Formula; Space group; System; observed; Method; Remark; Result
MoO6W; Pmn21; -; -; DD-r2SCANH with spin-orbit coupling; -; theoretical band-gap energy 3.17 eV
SiTc3; P4/mmm; -; -; a learned potential, on a structure that the potential relaxed and DFT didn't; -; "volume after relaxation with a machine-learning interatomic potential instead of DFT 13.45 Å3/atom; energy of formation ΔEf from a machine-learned interatomic potential at the geometry optimized with that potential rather than DFT -0.240 eV atom⁻¹; MLIP energy above competing phases (MLIP-relaxed structure, no DFT relaxation) 70 meV atom⁻¹"
Ti6InGa2; C2/m; (132) surface; -; r²SCAN; -; work function φ 4.16 eV
AsIn3Te3(5 1 1); Cm; -; -; r2SCAN+rVV10; -; γ_surf 0.51 J/m²
Ag2SiSe3; Cmc21; -; -; r2SCAN+rVV10; -; "mass density 5.51 g/cc; energy relative to competing phases 40 meV atom⁻¹; cohesive energy 3.50 eV atom⁻¹"
Ag2CeO3; C2/m; -; -; HSE06; -; "theoretical smallest valence-to-conduction band separation at the same k-point 3.08 eV; theoretical band gap with SOC 2.92 eV"
Si4Ti3Zr2; P41212; -; -; r²SCAN; -; "shear modulus μ 109 GPa; E 263 GPa"
Bi7ILa7O32Pm; P1; -; -; r²SCAN; 4f moments left out; magnetic moment per atom 0.00 μ_B/atom
zinc orthovanadate; R-3m; -; -; r²SCAN; -; magnetic moment per atom 0.00 μ_B/atom
inverse spinel manganese gallate; P4122; -; -; r2SCAN+U; -; "mass density 5.76 g/cc; energy relative to competing phases 41 meV atom⁻¹"
Rb2Ir2PtGe3; Cmcm; -; -; r²SCAN; -; bulk modulus K 45 GPa
AcTa3O9; Pnma; (101) surface; -; r²SCAN; -; γ_surf 1.10 J/m²
rhombohedral vanadium(III) oxide; -; -; shear modulus 81.2 GPa (α-Al2O3 type (trigonal), single crystal, 298 K, Hill average, ultrasonic pulse); r2SCAN+rVV10; -; "shear modulus μ 92 GPa; E 242 GPa"
Cl3F13Ge4Sn4; P1; -; -; r2SCAN+rVV10; -; "mass density 4.23 g/cc; cohesive energy 4.00 eV atom⁻¹"
1T-SSeTi; -; -; -; r2SCAN+rVV10; -; bulk modulus K 39 GPa
Ba2Cu2S5Th; C2/m; -; -; an optimally tuned hybrid (PBE-based, with a spin-orbit correction); -; theoretical Eg^dir − Eg (optimally tuned hybrid) 0.09 eV